{"compound": "gas-phase protolysis SiH(N(CH3)2)3 + HCOOH → SiH(N(CH3)2)2(OCHO) + HN(CH3)2", "method": "PBE0-D3(BJ)//ωB97X-D3(BJ)", "remark": "the same calculation in ωB97M-V missed its lab check on activation energies", "ΔH‡(298 K) relative to separated reactants on the singlet surface [kJ/mol]": -29.3}
{"compound": "substitutional H at a top-layer Si site of the Si-terminated IrSi(011) surface", "system": "axes b < a < c, H sits at the side of the vacancy, whose formation is included", "method": "rev-vdW-DF2", "H height above the topmost atoms of the clean surface [angstrom]": 0.58, "H displacement from the ideal lattice site [angstrom]": 2.14, "shortest d(H–Ir) [angstrom]": 1.61, "H Bader charge [e]": -0.07, "maximum host-atom displacement [angstrom]": 0.25}
{"compound": "hydroxylated anatase TiO2(001) slab with 4.7 terminally bound OH per nm² of surface", "system": "surface Ti atom (bonded to 6 O, and to O of the adsorbate; 3.9 Å below the adsorbate-free surface's top heavy atom) beside adsorbed atomic O, 0.78 nm⁻² coverage", "method": "r2SCAN ΔSCF on r2SCAN+rVV10 geometries", "remark": "the real surface's full reconstruction is left out; a bond of the surface opens; less sure for a transition metal in a compound", "titanium 2p3/2 core-electron binding energy shift (ΔCEBE) from the same level in the substrate [eV]": -0.07, "initial-state contribution to the Ti 2p3/2 core-level shift relative to the substrate peak [eV]": 0.07, "Ti 2p3/2 final-state shift vs. the substrate line [eV]": -0.14}
{"compound": "HCO adsorbed on Ru(10-15) precovered with 1.8 PhEt per nm²", "system": "1.69 nm² cell, PhEt: ethylbenzene", "method": "rev-vdW-DF2", "nearest surface Ru distance from adsorbate C [angstrom]": 1.94, "nearest surface Ru distance from adsorbate O [angstrom]": 2.09, "intra-adsorbate C–H bond length [angstrom]": 1.12, "intra-adsorbate C–O bond length [angstrom]": 1.29}
{"compound": "hafnon (HfSiO4)", "system": "vanadium substitutional on Hf, net magnetization 1 μB (q = 0), 2 μB (q = -1)", "method": "HSE06", "mass-weighted displacement ΔQ between charge states 0 and -1 [amu^½ Å]": 2.54, "maximum atomic displacement between charge states 0 and -1 [angstrom]": 0.35}
{"compound": "Ti2N", "space_group": "P42/mnm", "system": "Sb solute, chemical-potential range limited by precipitation of the pure elements or by vacancies forming spontaneously, without other compounds as competing phases", "method": "PBEsol on r2SCAN geometries", "remark": "the same calculation in r2SCAN missed its lab check; may not be converged with the cell's size; this route is in doubt", "activation energy for Ti-vacancy-mediated diffusion at equilibrium under Ti-rich conditions, referenced to the most stable site [eV]": 4.48, "activation energy for Ti-vacancy-mediated diffusion at equilibrium under N-rich conditions, referenced to the most stable site [eV]": 2.27}
{"compound": "amorphous ternary oxide containing gallium and zinc in a mole ratio of 2 to 1", "system": "O atom (bonded to 3 Ga; 2.88 Å from the defect) at an O vacancy holding one H (charge +1; as H on metal; the missing O was bonded to 2 Ga and 1 Zn; nearest metals Ga at 2.1 Å, Zn at 2.4 Å, Ga at 2.5 Å, Ga at 2.6 Å and Zn at 3.2 Å)", "method": "HSE06 on r2SCAN geometries", "remark": "such values missed their lab check; a learned potential made the glass", "¹⁷O C_Q [MHz]": 4.69}
{"compound": "W-for-Ti substitution in amorphous TiSi", "system": "mean of the per-site values", "method": "PBEsol on r2SCAN geometries", "remark": "not checked against measurements; a learned potential made the glass; only 2 sites gave a value; sites were chosen for an easy hop of the host's atom", "vacancy binding energy, E_b, with a neighbouring Ti vacancy (positive if attractive) [eV]": -0.08, "activation energy of the vacancy hop relative to that of Ti itself (difference in barriers minus vacancy binding) [eV]": 0.50}
{"compound": "the aqueous cleavage of the Ge-H bond of GeH(SiH3)2-H (a cluster model of SiGe) by OH⁻ with N(CH3)4⁺", "system": "3 further explicit waters, etchant at 1 mol/L, its parts already together, direct path with no adduct", "method": "PBE0-D3(BJ)/SMD//B3LYP-D4", "remark": "this method missed its lab check; no saddle was found, so a constrained structure stands in for it", "Gibbs free energy of the first transition state (Ge-O bond formation and Ge-H bond cleavage) relative to the separated reactants at 25 °C [kJ/mol]": 130.6}
{"compound": "OH-terminated m-HfO2(001) (7.6 bridging OH nm⁻²)", "system": "surface O atom (bonded to 2 Hf, and to O of the adsorbate; accepting an H bond from O; 0.2 Å below the adsorbate-free surface's top heavy atom) beside adsorbed atomic O, 0.95 nm⁻² coverage", "method": "r2SCAN on r2SCAN+rVV10 geometries", "initial-state Bader charge of O (no core hole) [e]": -0.75, "net Bader charge of the core-ionized oxygen atom, core-hole charge included [e]": -0.43}
{"compound": "rutile SnO2", "system": "complex formed by a N substitutional on O and a Sb substitutional on Sn, charge +1, spin 1/2, about Cs symmetry, nucleus: Sb with 5 O at 1.98 to 2.01 Å and 1 N at 2.07 Å, part of the defect, 2.07 Å from the atom with the most spin", "method": "HSE06", "remark": "the isotropic part lacks core polarization", "antimony-121 hyperfine interaction tensor eigenvalue of least magnitude [MHz]": -234, "antimony-121 hyperfine interaction tensor eigenvalue of second-largest magnitude [MHz]": -238, "largest-magnitude principal component of A(¹²¹Sb) [MHz]": -265}
{"compound": "aqueous Si–Si hydrolysis of the silicon model cluster Si(SiH3)(OH)2–SiH3", "system": "no additional explicit waters, 1 M etchant, direct pathway without adduct formation", "method": "PBE0-D3(BJ)/SMD//B3LYP-D4", "remark": "this method missed its lab check", "maximum Gibbs energy rise from the reactants or any minimum to a later transition state at 25 °C [kJ/mol]": 137.6, "log10 k (Eyring, per bond, k in s⁻¹, 25 °C, pure water)": -11.3}
{"compound": "4H-SiC", "space_group": "P63mc", "system": "Mo on Si's site, 4H polytype, charge +1, spin 1/2, on the quasi-cubic site of Si, about Cs symmetry, nucleus: C with 4 Si at 1.87 to 1.89 Å, 4.37 Å from the atom with the most spin, mean of 2 alike", "method": "DD-PBE0 on HSE06 geometries", "¹³C isotropic hyperfine parameter a_iso [MHz]": 2.50, "¹³C anisotropic hyperfine parameter b (A∥ = a + 2b) [MHz]": 0.39, "spin-up minus spin-down electron count in the atom's Voronoi cell [electrons]": 0.002}
{"compound": "B-for-Ta substitution in amorphous TaC", "system": "mean of the per-site values", "method": "r2SCAN", "remark": "not checked against measurements; a learned potential made the glass; some hops differ from the host atom's; sites were chosen for an easy hop of the host's atom", "vacancy binding energy, E_b, with a neighbouring Ta vacancy (positive if attractive) [eV]": 0.02, "activation energy of the vacancy hop relative to that of Ta itself (difference in barriers minus vacancy binding) [eV]": -0.61}
{"compound": "Si vacancy near the relaxed Si0.25Ge0.75(001)/SiO2 interface", "system": "0.2 Å into the amorphous SiO2 from interface 1, at a site bonded to 2 O + 2 Si, Fermi level at the VBM of Si0.25Ge0.75, against Si", "method": "r2SCAN", "remark": "one site in one model; the defect moves or rebonds away from this site; includes a wider rearrangement of the stack; not checked against measurements", "ΔE_f, charge state -1 [eV]": 2.47}
{"compound": "beta-Ga2O3", "system": "complex formed by an In substitutional on Ga and a Zn substitutional on Ga, charge 0, spin 1/2, on the Ga site with 4 O at a mean 1.84 Å and the Ga site with 6 O at a mean 2.00 Å, about Cs symmetry, nucleus: O with 1 Zn at 2.02 Å and 2 Ga at 2.05 Å, with the most spin", "method": "HSE06", "isotropic part of the ¹⁷O hyperfine tensor [MHz]": -51.5, "anisotropic ¹⁷O hyperfine coupling constant b (A∥ = a + 2b) [MHz]": -128, "oxygen-17 quadrupole coupling constant (QCC) [MHz]": -13.6, "η": 0.01, "spin-up minus spin-down electron count in the atom's Voronoi cell [electrons]": 0.869, "site-projected net spin of s character (PAW sphere) [electrons]": 0.013}
{"compound": "the aqueous cleavage of the Si-N bond of Si(NH2)(OH)2-N(SiH3)2 (a cluster model of silicon nitride) by water (helped by NH3)", "system": "3 further explicit waters, etchant at 1 mol/L, associative path", "method": "ωB97M-V/C-PCM//B3LYP-D4", "remark": "this method missed its lab check; the change with temperature is unreliable; ωB97M-V's Si-N barriers are far below those from measured etch rates", "log₁₀(k_TST/s⁻¹) per bond (80 °C, [etchant] = 1 M)": -0.1}
{"compound": "clean C54 TiSi2(001) surface", "system": "S atom (bonded to C, and to Si and Ti of the surface) of intact adsorbed COS, 0.64 nm⁻² coverage", "method": "r2SCAN+rVV10", "remark": "the thin slab distorts; the surface is metastable, as it has a lower form; partly dissociated, with a bond stretched by over 18%", "bond length d(S-C) [angstrom]": 1.88, "S–Si bond length to the surface [angstrom]": 2.24, "S–Ti bond length to the surface [angstrom]": 2.53, "height relative to the topmost heavy atom of the surface before adsorption [angstrom]": 1.8}
{"compound": "AlN", "system": "W substitutional on Al, defect charge +1, spin magnetic moment 2 μ_B", "method": "HSE06 (partly with r2SCAN force constants) + T-matrix", "remark": "not checked against measurements; the defect's scattering is probably a little low; a charged defect's resonance can depend on the cell's size; leaves out scattering by the defect's spin or reorientation", "lowest phonon scattering resonance frequency (sharp or broad) from phase-shift analysis [THz]": 2.4}
{"compound": "amorphous ternary oxide containing gallium and zinc in a mole ratio of 1 to 2", "system": "O atom (bonded to 3 Zn; 3.40 Å from the defect) at an O vacancy holding one H (charge +1; as H on metal; the missing O was bonded to 1 Ga and 3 Zn; nearest metals Ga at 1.9 Å, Zn at 2.0 Å, Zn at 2.5 Å, Zn at 2.6 Å and Zn at 3.5 Å)", "method": "r2SCAN", "remark": "such values missed their lab check; a learned potential made the glass", "¹⁷O C_Q [MHz]": 2.89, "quadrupole asymmetry parameter η": 0.86}
{"compound": "β-Si3N4(0001) surface terminated with 6.0 NH2 and 6.0 NH per nm²", "system": "band of the skeletal bend at Mo bonded to four N (mixed with the skeletal bend at N bonded to two C and Mo; 2 modes per cell) at the reacting site after the step N-H* + Mo(NtBu)2(NMe2)2 → N-Mo(NtBu)2(NMe2)* + HNMe2, lateral cell size 1.5 nm²", "method": "PBEsol", "remark": "not checked against measurements; the product may have lower forms; less sure, as it couples to atoms that were held; rough, from few k-points", "IR intensity per cell summed over both in-plane directions [km/mol]": 11}
{"compound": "Mo(PF3) on β-Mo2N(001) with both Mo and N atoms in the terminating layer", "method": "optB88-vdW//rev-vdW-DF2", "remark": "the same calculation in rev-vdW-DF2 missed its lab check", "E_f (vs. Mo(s), HF(g), PH3(g), H2(g)) [eV]": -1.34}
{"compound": "fluorinated α-Al2O3(0001) with 10.2 F/nm²", "system": "reaction Al* + 3 F* + 3 Hacnac(g) → Al vacancy + Al(acnac)3(g) + 3 HF(g) (acnac = 4-iminopent-2-en-2-olate) at a top Al atom (originally bonded to 3 F and 3 O), restructured surface, 1.37 nm² supercell", "method": "r2SCAN+rVV10", "remark": "this method missed its lab check on which materials etch; the surface has many rebuilt forms, and lower ones may exist", "overall energy of reaction per atom etched [eV]": 4.37}
{"compound": "the gas-phase ligand exchange SiHCl3 + BBr3 → SiBrCl3 + BHBr2", "method": "PW6B95-D3(BJ)//ωB97X-D3(BJ)", "remark": "not checked against measurements", "ΔH of reaction at 298 K [kJ/mol]": -17.7}